According to HSE06, selenium-site tellurium (Te_Se) (site 2 of 3) in Pb₇S₄Se₃ (P1, #1) (site fraction 1/6) (remark: doubtful: it includes the strain energy of another functional's geometry) has a substitution energy of 0.7 eV. At the N12 level, tellurium-site bromine (Br_Te) (site 1 of 3) in Hg₂SeTe (P3m1, #156) (site fraction 1/9) shows a substitution energy of -0.2 eV. At the HSE06 level, germanium-site tungsten (W_Ge) in magnesium metagermanate ilmenite (site fraction 1/8) (remark: doubtful: it includes the strain energy of another functional's geometry) shows a substitution energy of 1.3 eV. According to r2SCAN, niobium-site cadmium (Cd_Nb) in niobium monosulfide (P3m1, #156) (site fraction 1/18) has a substitution energy of 2.4 eV.